DFT results

Calculations on the initial uptake of SiH2Cl2 with no inhibitor on Si0.5Ge0.5(100)-(2×1), with one H on each dimer atom versus amorphous Al2O3 with 7.2 OH per nm² (precursor partial pressure 10 Pa) with transition-state theory on HSE06-D3(BJ)//r²SCAN+rVV10 (no better than guessing on published processes) (remark: r2SCAN+rVV10 missed its lab check on sticking probabilities; first steps on ideal surfaces, not a film's selectivity; one patch of a glass that a learned potential made; the limits are for a further step that takes 1 s or no time; the slab has a lower form; this approach missed its lab check on selectivity; uptake on Al2O3 may be too high) yield a lower limit of log10 of the uptake-rate selectivity for H-terminated SiGe over Al2O3 at 400 °C of -13.2, a lower limit of log10 of the uptake-rate selectivity for H-terminated SiGe over Al2O3 at 500 °C of -11.9, a lower limit of log10 of the uptake-rate selectivity for H-terminated SiGe over Al2O3 at 600 °C of -10.8, an upper limit of log10 uptake-rate selectivity for H-terminated SiGe over Al2O3 at 400 °C of -10.9, an upper limit of log10 uptake-rate selectivity for H-terminated SiGe over Al2O3 at 500 °C of -9.9 and an upper limit of log10 uptake-rate selectivity for H-terminated SiGe over Al2O3 at 600 °C of -9.0.